With PBE0, we obtain for Mg2TeSe (space group Pmc21) (remark: doubtful: it includes the strain energy of another functional's geometry) a ΔE_mix vs. P63mc MgTe and P63mc MgSe of 13.12 meV/atom.